[ωB97X-D3(BJ)] gas-phase reaction MoO2(acac)2 + cyclo[NHSiH2NHSiH2] → MoO2(NHSiH2NHSiH2OC(CH3)(CHC(O)(CH3)))(acac), second reactant: a molecular model of a silazane ring of two Si; surface modeled: silicon nitride; acac: acetylacetonate: Hirshfeld charge on Mo in the product = 0.92 e, Hirshfeld (stockholder) charge on the silicon atom at the site of reaction in the product = 0.41 e